compound & symmetry & case & theory & remark & result \\
\hline
monoclinic Ba$_{2}$(SeO$_{3}$)(SeO$_{4}$) & Pm, No. 6 & - & r2SCANh & - & magnetic moment per atom 0.00 μB per atom \\
orthorhombic SrPdAl$_{2}$ & Cmcm, No. 63 & element: H & r2SCAN & - & average binding energy E$_{b}$ of H in the voids of the host lattice 0.53 eV/atom; ΔV/V$_{0}$ on H insertion 3.7 %; incorporated H content x (atoms/f.u.) 2; ΔE vs. competing phases (H-filled host) 46 meV/atom; absolute value of the volume change per inserted hydrogen atom 1.7 Å^3 \\
Be4SiN4 & P-43m & - & PBE & - & ΔH$_{f}$ -0.99 eV/atom \\
monoclinic Pr$_{2}$CoAlO$_{6}$ & P2$_{1}$/c, No. 14 & - & r2SCAN & 4f moments left out & magnetic moment per atom 0.00 μB per atom \\